Computed values

* Si0.5Ge0.5(100)-(2×1) with one H on each dimer atom, then H replaced by Cl at 6.5 per nm², recoil ejection of SiCl from the surface, T = 0 K, supercell area 1.22 nm², one trajectory following a 7.543 eV outward normal recoil of the whole SiCl species, with its Si atom 2.03 Å deeper than the topmost atom and 3 Si–Ge bonds to the surface: r2SCAN molecular dynamics Δz(SiCl, t = 129.03 fs) 3.53 Å, Δz(SiCl, t = 159.54 fs) 4.02 Å, Δz(SiCl, t = 194.42 fs) 4.52 Å